Task: estimate the r²SCAN+SOC result for Fe6GaAl (P4/mmm, no. 123).
Answer: density of states within about 0.2 eV of the Fermi energy 0.418 states/eV per atom, maximum spin magnetic moment on a single atom 2.546 μB and largest orbital moment magnitude on any atom 0.048 μB

Q: What does PBEsol give for BeMn3Te4 (P-4m2, no. 115) (remark: doubtful)?
A: The hole effective mass (harmonic mean over directions) is 0.694 m₀.

Q: What does HSE06 give for Ti2RuC (P6_3/mmc, no. 194)?
A: The volume is 12 Å^3/atom.

Task: estimate the HSE06 result for Sc4InC2Pb (P-6m2).
Answer: formation energy from the elements -0.7 eV atom⁻¹

Q: What does r2SCAN give for CrCo5 (P-62m) (remark: doubtful)?
A: The net magnetization is 0.8 Bohr magnetons per atom.

Q: What does r2SCAN give for Hg4Zn2S3Te3 (P3m1) (at 3 GPa)?
A: The volumetric change is -5.093 %.

Task: estimate the PBEsol result for AuSnCo6In4 (P3m1).
Answer: density of states within about 0.4 eV of the Fermi energy 1.077 states/eV per atom, spin polarisation in the vicinity of the Fermi level -55.16 % and maximum spin magnetic moment on a single atom 1.752 μB

Task: estimate the PBE0 result for M'-type lutetium orthotantalate.
Answer: theoretical electronic band gap 6.4 eV

Q: What does rMS-RPBEl give for PtPd2Tl (P4/mmm, no. 123)?
A: The formation energy from the elements is -0.1 eV atom⁻¹.

Q: What does r2SCAN give for MgBeZn2Se4 (Fmm2)?
A: The volume is 22 Å^3/atom.

Task: estimate the HSE06+D3 result for tellurium(IV) oxide (C2/c, no. 15) (+3% shear strain between [100] and [010]).
Answer: theoretical electronic band gap 3.8 eV
When unstrained TeO2 (α, P41212) is measured, the optical gap is 3.75 eV.

Task: estimate the SCAN+rVV10 result for Cu4Ag2Al9 (P-1).
Answer: density of states within about 0.4 eV of the Fermi energy 0.300 states/eV per atom

Task: estimate the PBEsol result for Fe2Rh8Zn2SnPb3 (I4/mmm, no. 139) (+1.6% uniaxial strain along [001], other dimensions held).
Answer: average nearest-neighbor distance 2.721 Å, distance from lead to the closest atom in its first coordination shell 2.745 Å and longest Pb bond length in the first coordination shell 2.971 Å

Task: estimate the HSE06 result for Cs2BaCdAs2 (P-4m2).
Answer: theoretical electronic band gap 0.7 eV

Task: estimate the LDA result for Hf2Co3Ni4 (C2/m, no. 12).
Answer: density of states within about 0.2 eV of the Fermi energy 0.995 states/eV per atom, spin polarisation in the vicinity of the Fermi level -18.36 % and maximum spin magnetic moment on a single atom 0.713 μB

Task: estimate the r2SCAN result for La2CoNiCu2Si4 (P4mm).
Answer: lattice parameter a 4.117 Å, lattice parameter c 9.707 Å, crystal density 6.406 g/cc, average nearest-neighbor distance 2.524 Å, distance from copper to the closest atom in its first coordination shell 2.448 Å and longest Cu bond length in the first coordination shell 2.475 Å